Computed values

Task: estimate the TASK result for Zn on Al's site near the interface of amorphous Al2O3 on amorphous InGa3Zn2O8 (0.2 Å into the amorphous InGa3Zn2O8 from interface 1, at a site bonded to 5 O) (remark: one site in one model; shallow levels aren't counted).
Answer: stable charge across the gap of amorphous InGa3Zn2O8 -1 e